Computed values

RPBE gives Ti diffusion along the coincidence interface of Ru(0001) with N-terminated TiN(111) (matched at 16:13 surface cells, rotated by 13.9°, TiN strained by 0.3% and 0.3%) (remark: the same calculation in r2SCAN missed its lab check; an idealized interface) a total activation energy for diffusion along [2-1-10] of 3.33 eV, a total activation energy for diffusion along [01-10] of 3.33 eV, an activation energy in the easiest direction minus the bulk value of -1.40 eV and a segregation-corrected activation energy difference, Qgb + E_seg − Q_bulk (easiest direction) of -3.47 eV.
rev-vdW-DF2//r2SCAN+rVV10 gives the etch step (*N)3Si(NH2) + HF(g) + NH3(g) → (*N)3SiF + NH3(g) + NH3(g) (HF replacing NH2, with NH3 as the proton's relay) on amorphous Si3N4 with NH2 and NH surface densities of 4.3 and 4.3 nm⁻² (at the Si that starts bonded to N at 1.73, N at 1.73, N at 1.79 and N at 1.79 Å, whose 1.73 Å bond breaks, 1.16 nm² cell) (remark: r2SCAN+rVV10 missed its lab check on barriers; a proton is already shared or passed in the adsorbed state; its edge-sharing tetrahedra may be unusually reactive; one patch of a glass that a learned potential made; one site of one small amorphous model; the surface is metastable, as it has a lower form) an energy barrier from the adsorbed reactants to the transition state of 1.06 eV and an overall activation energy (maximum energy rise from any state to any later state, desorption included) of 1.06 eV.
LAK on r2SCAN geometries predicts that Ge-doped diamond (Fd-3m) with [Ge] = 5.5×10²¹ cm⁻³ (3.12 at.% on C sites) (periodic array of neutral dopants, at the undoped r2SCAN lattice, no spin-orbit coupling) (remark: the same calculation in HSE06 missed its lab check) has a calculated dopant-induced band-gap change ΔEg between host-derived band edges of -0.380 eV.
harmonic transition-state theory on rev-vdW-DF2 predicts that MoF6(a) → MoF5(a) + F(a) on Si-terminated Mo3Si(110) predosed to a coverage of 5.2 I atoms/nm² (1.35 nm² cell) (remark: this method missed its lab check on clean surfaces' barriers; any barrier to entering the layer is left out; may be too fast, as any rise to the separated fragments isn't counted) has a base-10 logarithm of the reaction probability per incident gas molecule at 300 °C, if not blocked by the layer of 0.0.
r2SCAN+rVV10 gives wurtzite Al0.75Sc0.25N with As on 8.33% of the anion sites (stress-free, one quasi-random Al36Sc12N44As4 cell, uniform polarization reversal through the layered hexagonal structure) a mean anion–cation relative displacement of 1.039 Å and an average effective charge carried by an anion during switching of -2.98 e.
rev-vdW-DF2 predicts that an ordered monolayer of the carboxylic acid C19H38O2 (R-COOH → RCOO* + H*, R = octadecyl, H* on a surface anion) on bare α-Al2O3(1-102) (4.11 molecules per nm², 1 per cell) (remark: this kind of calculation missed its lab check) has a height of the monolayer's topmost atom above that of the uncoated surface, excluding hydrogen atoms of 17.7 Å.
r2SCAN+rVV10 gives BaZrO3 in the perovskite structure with 1 Al and 1 F substituting for Zr and O, respectively, per 8 f.u. (lowest arrangement found, stress-free, space group P4, pseudocubic axes a ≤ b ≤ c) (remark: this method missed its lab check; its symmetry isn't settled) a wavenumber of the soft transverse optical phonon polarised along a of 119 cm^-1, a polar soft-mode frequency ωSM along b of 119 cm^-1, a polar soft-mode frequency ωSM along c of 118 cm^-1, a Δε_soft/ε_ion along a of 0.18, a fraction of the b-axis ionic permittivity due to the soft mode of 0.18 and a fraction of the c-axis ionic permittivity due to the soft mode of 0.46.
rev-vdW-DF2 gives the band of the skeletal bend at CH bonded to two C and Ru (mixed with the antisymmetric Ru-C stretch of CH bonded to two C and Ru; 2 modes per cell) at the reacting site after the step RuCp2 → Ru(C5H5)* + C5H5* on Ir(111), with a quarter layer of O in fcc hollows (2×2) (1.0 nm² cell) (remark: not checked against measurements; the product may have lower forms) an integrated IR absorption intensity per cell, polarised along the surface normal of 0.2 km/mol.
rev-vdW-DF2 predicts that an ordered monolayer of the carboxylic acid C13H26O2 (R-COOH → RCOO* + ½ H2, R = dodecyl) on pristine Ta-terminated θ-TaN (0001) surface (4.48 molecules per nm², 1 per cell) (remark: a carboxylate has bent over, and binds through its carbon too) has a number of gauche defects in the chains of 0 per cell, an average number of molecule–surface bonds of 9 per molecule, a mean d(O_mol–Ta_surf) of 2.29 Å and a mean d(C_mol–Ta_surf) of 2.49 Å.
optB88-vdW//rev-vdW-DF2 predicts that BH3* + F* → BH2* + HF* on Ru(0001) (11.8 F/nm² precoverage) (1.02 nm² cell) (remark: the same calculation in rev-vdW-DF2 missed its lab check on clean surfaces' barriers; only an estimate, as no saddle converged) has an activation barrier from reactants adsorbed at infinite separation of 1.51 eV.
rev-vdW-DF2 gives a 2-atom Co cluster on α-cristobalite SiO2(101) with 4.9 NH2 per nm² (lowest form found, unreacted with the surface) (remark: the same calculation in r2SCAN+rVV10 missed its lab check; rests on an intact structure that is metastable against reacting with the surface; the surface is metastable, as it has a lower form) an island binding energy per atom with respect to well-separated adatoms (> 0 if bound) of 0.29 eV, a detachment energy of one atom to an isolated adatom of 0.58 eV, a formation energy per atom with respect to bulk metal of 3.04 eV and a binding energy per atom relative to free atoms (positive = bound) of 2.13 eV.
HSE06 on r2SCAN geometries gives V-substituted SiGe (F-43m, 3.12% V occupancy on the Si site, 7.3×10²⁰ cm⁻³) (ordered alloy, periodic array of neutral dopants, at the undoped r2SCAN lattice, no spin-orbit coupling) (remark: not checked against measurements) a VBM shift upon doping, with host-core alignment of -0.028 eV, a VBM spectral weight of 89 %, a V share of the VB edge of 9.2 %, a CBM energy of the doped crystal relative to the pristine CBM, after alignment at the host cores of 0.038 eV, a CBM spectral weight of 84 % and a proportion of the CBM wavefunction residing on V of 8.9 %.
r2SCAN+rVV10 gives an O dangling bond (backed by two Hf) with F in place of the O near the interface of amorphous HfO2 on monolayer MoS2 (1.2 Å into the amorphous HfO2 from interface 1) (remark: one site in one model; not checked against measurements) a passivation reaction energy (negative if exothermic) exchanging atoms with F2 molecules and O2 molecules (Fermi level at mid-gap of monolayer MoS2) of -2.76 eV.
PBEsol on HSE06 geometries gives Re on Mg's site in MgO (space group Fm-3m) (charge +1, spin 1, about D4h symmetry, nucleus: Re with 6 O at 2.06 to 2.13 Å, part of the defect and with the most spin) a site spin magnetisation (Voronoi-cell integration) of 1.444 electrons.
r2SCAN predicts that an O atom (bonded to 4 In; 3.91 Å from the defect) at interstitial H (charge +1; as a hydroxyl; nearest metals In at 2.6 Å, In at 2.7 Å, In at 2.8 Å, In at 2.9 Å and In at 3.0 Å) in a-In-Zn-O (cation ratio In:Zn = 2:1) (remark: such values missed their lab check; a learned potential made the glass) has a ¹⁷O quadrupolar coupling constant C_Q of 1.88 MHz and a ηQ of 0.69.
RPBE//rev-vdW-DF2 gives the reaction 8/3 CoAl(s) + Co(tmeda)Cl2(g) → 2/3 AlCl3(s) + 2 AlN(s) + 11/3 Co(s) + 2 C(s) + 4 CH4(g) (tmeda: tetramethylethylenediamine) (remark: this method missed its lab check, putting depositions too far uphill) a ZPE-uncorrected reaction energy (electronic energies only) of -6.34 eV, a ΔG_rxn (200 °C, each gas at 1 bar) of -8.43 eV, a ΔG_rxn (300 °C, each gas at 1 bar) of -8.78 eV and a ΔG_rxn (400 °C, each gas at 1 bar) of -9.12 eV.
r2SCAN+rVV10 predicts that a gain peak (mostly the umbrella of CH3 bonded to Ga) in the infrared difference spectrum (after less before, reacting groups only, field normal to the surface, 20 cm-1 line width) of the step O-GaMe2* + H2O → O-GaMe(OH)* + CH4 (earlier: GaMe3 binds at O-H and loses Me as CH4) on amorphous InGaZnO4 with 6.9 OH/nm² (1.2 nm² cell) (remark: not checked against measurements; one small patch, and a learned potential made the glass; the product may have lower forms) has an IR band strength gained per cell, quoted for a single line with the same peak height of 1.3 km/mol.
RPBE + harmonic transition-state theory on rescaled r2SCAN geometries and vibrations predicts that an additional N atom in a-TiSi (mean over cells, no tunneling) (remark: not checked against measurements; mostly host atoms move at a saddle, so the prefactor is poor; for H in metallic glasses such barriers are mostly above the measured ones; a learned potential made the glass; may be off by several orders of magnitude) has a log₁₀(D/m² s⁻¹) at 25 °C of -43.0.
HSE06 on r2SCAN+rVV10 geometries predicts that 6-layer MoS2 in AbA BcB CaC BcB CaC AbA stacking (sites lettered from the bottom, anions in capitals) (remark: not checked against measurements) has a VBM at Γ relative to the vacuum level above of -5.812 eV, a share of the VBM partial charge density in layer 1 from the bottom of 2 %, a share of the VBM partial charge density in layer 2 from the bottom of 12 %, a share of the VBM partial charge density in layer 3 from the bottom of 27 %, a share of the VBM partial charge density in layer 4 from the bottom of 30 % and a share of the VBM partial charge density in layer 5 from the bottom of 23 %.
r2SCAN gives an O–Si defect pair (O_As–Si_Ga) in zincblende gallium(III) arsenide (charge 0, Cs symmetry, atom: the defect's Si, with 1 O and 3 As as neighbours) a highest single-atom vibrational wavenumber with all other atoms frozen of 566 cm^-1, an Einstein-oscillator wavenumber ν̃_E for one atom vibrating along its second-stiffest axis in an otherwise rigid lattice of 374 cm^-1 and a single-atom vibrational frequency in the softest direction with all other atoms frozen of 314 cm^-1.
r2SCAN+rVV10 predicts that the band of the scissor of CH2 bonded to C and Ru (mixed with the C-C stretch of CH2 bonded to C and Ru; 2 modes per cell) at the reacting site after the step Ru(dmbd)(CO)3 → Ru(dmbd)(CO)2* + CO* (dmbd = 2,3-dimethylbutadiene) on bare Al(111) (1.1 nm² cell) (remark: not checked against measurements; the product may have lower forms) has an integrated IR absorption intensity per cell, polarised along the surface normal of 0.9 km/mol.
RPBE on r2SCAN geometries predicts that one impact of a neutral 35 eV Ar atom on Si0.5Ge0.5(100)-(2×1), with one Cl on each dimer atom (incident along the normal, aimed at a point 0.1 Å from the highest atom, which is Cl, on a line that passes 0.10 Å from Cl 2.0 Å above the top and 0.75 Å from Ge at the top, slab at 0 K) (remark: not checked against measurements; a longer run might end differently; one trajectory, not a mean) has a reaction energy for initial slab + free projectile → relaxed slab + outgoing species at rest of 4.92 eV.
r2SCAN on HSE06 geometries predicts that a La–N defect pair (La_Hf–N_O) in ordered Hf0.5Zr0.5O2 (space group Pc) (polar orthorhombic phase, Hf and Zr in alternate (001) planes, charge +1, spin 1/2, on the O site with 2 Hf and 2 Zr at a mean 2.19 Å, about C1 symmetry, nucleus: O with 2 Hf at 2.11 to 2.25 Å and 2 Zr at 2.16 to 2.38 Å, 2.63 Å from the atom with the most spin) (remark: this charge is never the stable one; in a test radical the isotropic part was over 25% off the all-electron value) has a Fermi contact hyperfine coupling a_iso of ¹⁷O of -3.79 MHz and a ¹⁷O anisotropic hfi parameter (A∥ − a)/2 of -3.16 MHz.
HSE06 gives substitutional Pt on the Ta site (Pt_Ta) in Aurivillius-phase SBT (space group Cmc21) (with the pure elements as reservoirs) (remark: a hybrid suits this metal reservoir poorly; not checked against measurements) an E_form (EF at midgap) of 9.41 eV, a favored charge state for the Fermi level at the gap center of -1 e, a formation energy (charge +4, Fermi level at VBM) of 8.13 eV, a formation energy (charge +1, Fermi level at VBM) of 9.59 eV, a formation energy (charge 0, Fermi level at VBM) of 10.29 eV and a formation energy (charge -1, Fermi level at VBM) of 11.29 eV.